At the r2SCAN+rVV10 level, tetrakis(ethylmethylamido)hafnium adsorbed on a full inhibitor layer of butanal (bound by butanal → C4H7O* + ½ H2; 4.0 per nm²), less one molecule per cell, on bare (110) face of tungsten (1.48 nm² supercell) (remark: not checked against measurements) shows an E$_{ads}$ of the molecule (negative = bound) of -1.12 eV.